Computed values

At the PBEsol+DMFT level, the (100) facet of Ni$_{4}$Co (C2/m, No. 12) (7.1 Å thin film) shows a largest lasting moment of a d shell in the paramagnet of 1.327 μB, a largest instantaneous moment of a d shell of 1.776 μB and a mass enhancement of the quasiparticles of 3.076.
At the PBEsol+DMFT level, FeSbSe (P2$_{1}$/c, No. 14) shows a largest lasting moment of a d shell in the paramagnet of 0.081 μB and a largest instantaneous moment of a d shell of 1.656 μB.
At the PBEsol+DMFT level, a Fe atom occupying a Co lattice site ($\mathrm{Fe_{Co}}$) in In$_{5}$CoLa (P4/mmm, No. 123) (1 of 4 replaced) shows a largest lasting moment of a d shell in the paramagnet of 1.330 μB and a largest instantaneous moment of a d shell of 2.136 μB.
According to PBEsol+DMFT, Mo has a largest lasting moment of a d shell in the paramagnet of 0.066 μB, a largest instantaneous moment of a d shell of 1.749 μB and a mass enhancement of the quasiparticles of 1.102.
At the PBEsol+DMFT level, a film with its surfaces parallel to the (0001) planes of Ga$_{2}$Mn$_{2}$Si (ca. 10 Å thick, in the ordered crystal's own setting, outermost Ga sites occupied by Al) shows a largest lasting moment of a d shell in the paramagnet of 2.759 μB and a largest instantaneous moment of a d shell of 3.095 μB.
At the PBEsol+DMFT level, MoTaN (P4/nmm, No. 129) shows a largest lasting moment of a d shell in the paramagnet of 0.000 μB and a largest instantaneous moment of a d shell of 1.708 μB.
According to PBEsol+DMFT, RuI$_{3}$ (P6$_{3}$/mcm, No. 193) (remark: doubtful: the cell's symmetry or starting geometry may have kept it from a lower structure) has a largest lasting moment of a d shell in the paramagnet of 0.362 μB.
At the PBEsol+DMFT level, NiPt$_{8}$ (I4/mmm, No. 139) shows a largest lasting moment of a d shell in the paramagnet of 0.566 μB, a largest instantaneous moment of a d shell of 1.064 μB and a mass enhancement of the quasiparticles of 1.304.
According to PBEsol+DMFT, a Fe atom occupying a Co lattice site ($\mathrm{Fe_{Co}}$) (next to 4 Al and 4 Co) in AlCo$_{3}$ (Fm$\bar{3}$m, No. 225) (1 of 24 replaced) has a largest lasting moment of a d shell in the paramagnet of 1.712 μB and a largest instantaneous moment of a d shell of 2.273 μB.
At the PBEsol+DMFT level, a Ta atom occupying a Ti lattice site ($\mathrm{Ta_{Ti}}$) in B11 AgTi (P4/nmm, No. 129) (1 of 16 replaced) shows a largest lasting moment of a d shell in the paramagnet of 0.119 μB and a largest instantaneous moment of a d shell of 1.672 μB.
At the PBEsol+DMFT level, InCrO2 (R-3m) shows a largest lasting moment of a d shell in the paramagnet of 2.913 μB and a largest instantaneous moment of a d shell of 3.060 μB.
At the PBEsol+DMFT level, Hf2ZrNi4As4 (I-42m) shows a largest lasting moment of a d shell in the paramagnet of 0.022 μB and a largest instantaneous moment of a d shell of 0.992 μB.
At the PBEsol+DMFT level, CoCu3Al2 (C2/m) shows a largest lasting moment of a d shell in the paramagnet of 1.078 μB, a largest instantaneous moment of a d shell of 1.672 μB and a mass enhancement of the quasiparticles of 2.770.
At the PBEsol+DMFT level, Ni$_{2}$Pt (Cmcm, No. 63) shows a largest lasting moment of a d shell in the paramagnet of 0.334 μB, a largest instantaneous moment of a d shell of 1.064 μB and a mass enhancement of the quasiparticles of 1.897.
According to PBEsol+DMFT, Mn$_{5}$Cr (Amm2, No. 38) has a largest lasting moment of a d shell in the paramagnet of 0.522 μB, a largest instantaneous moment of a d shell of 2.098 μB and a mass enhancement of the quasiparticles of 1.540.
At the PBEsol+DMFT level, a Ti atom occupying a vanadium lattice site ($\mathrm{Ti_{V}}$) (site 2 of 4) in V$_{4}$CaO$_{10}$ (Pm, No. 6) (1 of 8 replaced) (remark: doubtful: differences from other cells or methods may come from unequal k-meshes, smearings or other settings) shows a largest lasting moment of a d shell in the paramagnet of 0.835 μB and a largest instantaneous moment of a d shell of 1.589 μB.
According to PBEsol+DMFT, the (10$\bar{1}$1) facet of hcp Ni (P6$_{3}$/mmc, No. 194) (3.7 Å thin film) has a largest lasting moment of a d shell in the paramagnet of 0.539 μB, a largest instantaneous moment of a d shell of 1.037 μB and a mass enhancement of the quasiparticles of 3.600.
According to PBEsol+DMFT, V$_{3}$Si (Fm$\bar{3}$m, No. 225) has a largest lasting moment of a d shell in the paramagnet of 0.407 μB, a largest instantaneous moment of a d shell of 1.923 μB and a mass enhancement of the quasiparticles of 1.381.
At the PBEsol+DMFT level, CoCuSn4 (P4/mmm) shows a largest lasting moment of a d shell in the paramagnet of 0.176 μB, a largest instantaneous moment of a d shell of 1.355 μB and a mass enhancement of the quasiparticles of 1.216.
According to PBEsol+DMFT, MnRbO$_{2}$ (P$\bar{1}$, No. 2) (remark: not the ground state) has a largest lasting moment of a d shell in the paramagnet of 3.884 μB and a largest instantaneous moment of a d shell of 3.969 μB.
According to PBEsol+DMFT, MnW$_{4}$ (I4/m, No. 87) has a largest lasting moment of a d shell in the paramagnet of 1.324 μB, a largest instantaneous moment of a d shell of 2.338 μB and a mass enhancement of the quasiparticles of 1.928.
According to PBEsol+DMFT, CuPt$_{2}$Co (I4/mmm, No. 139) has a largest lasting moment of a d shell in the paramagnet of 1.739 μB and a largest instantaneous moment of a d shell of 1.961 μB.
According to PBEsol+DMFT, NiSrTeO$_{6}$ (P312, No. 149) has a largest lasting moment of a d shell in the paramagnet of 0.013 μB and a largest instantaneous moment of a d shell of 1.170 μB.
According to PBEsol+DMFT, tetragonal MnKF$_{3}$ (I4/mcm, No. 140) (remark: not the ground state) has a largest lasting moment of a d shell in the paramagnet of 4.911 μB and a largest instantaneous moment of a d shell of 4.920 μB.
At the PBEsol+DMFT level, VMgO$_{3}$ (Cmcm, No. 63) shows a largest lasting moment of a d shell in the paramagnet of 1.013 μB and a largest instantaneous moment of a d shell of 1.586 μB.
According to PBEsol+DMFT, Ru$_{4}$CaBa$_{3}$O$_{12}$ (Amm2, No. 38) has a largest lasting moment of a d shell in the paramagnet of 1.072 μB, a largest instantaneous moment of a d shell of 1.793 μB and a mass enhancement of the quasiparticles of 2.240.
At the PBEsol+DMFT level, Rh$_{11}$AgIr$_{3}$Fe (P4/mmm, No. 123) shows a largest lasting moment of a d shell in the paramagnet of 2.777 μB and a largest instantaneous moment of a d shell of 2.937 μB.
According to PBEsol+DMFT, C substituting for O in NiO (Fm-3m) (1 in 16) (remark: not the ground state) has a largest lasting moment of a d shell in the paramagnet of 1.885 μB and a largest instantaneous moment of a d shell of 1.914 μB.
At the PBEsol+DMFT level, IrNiCuS$_{4}$ (Imma, No. 74) shows a largest lasting moment of a d shell in the paramagnet of 0.146 μB and a largest instantaneous moment of a d shell of 1.129 μB.
At the PBEsol+DMFT level, NiPdFeCo (P2/m, No. 10) shows a largest lasting moment of a d shell in the paramagnet of 2.603 μB and a largest instantaneous moment of a d shell of 2.810 μB.
According to PBEsol+DMFT, Ga$_{3}$Fe$_{7}$ (C2/m, No. 12) has a largest lasting moment of a d shell in the paramagnet of 1.886 μB and a largest instantaneous moment of a d shell of 2.382 μB.
At the PBEsol+DMFT level, Ni3In (Pm-3m) shows a largest lasting moment of a d shell in the paramagnet of 0.190 μB and a largest instantaneous moment of a d shell of 0.998 μB.